First-principles data

compound, case, functional, harmonic vibrational wavenumber [1/cm], harmonic wavenumber with deuterium substituted for the hydrogen atom of the defect [1/cm]
4H-SiC, "(P_Si–H_i) defect complex, 4H polytype, charge 0, Cs symmetry, local vibrational mode: the 2nd highest of 5", r2SCAN, 1496, 1096